Computed values

PBEsol run on Fe2Ni6N [Fm-3m] finished: heat of formation = 0.04 eV/atom
r²SCAN run on TaNiAl [Pnma] finished: heat of formation = -0.34 eV/atom
r²SCAN run on VH₂ [#194] finished: heat of formation = -0.18 eV/atom
r²SCAN run on NbGaO₄ [#18] finished: heat of formation = -2.50 eV/atom
r²SCAN run on CoNaH₄ [#63] finished: heat of formation = -0.08 eV/atom
r²SCAN run on NiSr₂H₄ [#62] finished: heat of formation = -0.56 eV/atom
r²SCAN run on TiFeSr₂O₆ [#123] finished: heat of formation = -2.86 eV/atom
r²SCAN run on TiThO₄ [#14] finished: heat of formation = -3.73 eV/atom